Si-I, Co_Si, charge -1, spin 1, about Cs symmetry, nucleus: Si with 4 Si at 2.34 to 2.36 Å, 5.93 Å from the atom with the most spin by r2SCAN on HSE06 geometries (remark: the isotropic part lacks core polarization) => A_iso(²⁹Si) -10.6 MHz, axial component b of the ²⁹Si hyperfine tensor (A∥ = a + 2b) -1.27 MHz